ωB97M-V//r2SCAN+rVV10 predicts that the reaction O-H* + Ru(EtCp)2 → O-Ru(EtCp)* + EtCpH (Ru(EtCp)2 = bis(ethylcyclopentadienyl)ruthenium) at a full inhibitor layer of dichlorodimethylsilane (bound by SiMe2Cl2 + H* → SiC2H6Cl* + HCl; 2.8 per nm²) on a-SiO2 with a surface OH coverage of 4.1 per nm² (surface cell area 1.45 nm²) (remark: not checked against measurements; one patch of a glass that a learned potential made; the slab has a lower form) has an ETS relative to the separated reactants of 1.69 eV, an activation barrier relative to the adsorbed state of 2.43 eV, a reaction energy from the separated reactants to the adsorbed products of 1.31 eV and a reaction energy from the separated reactants to the separated products of 2.08 eV.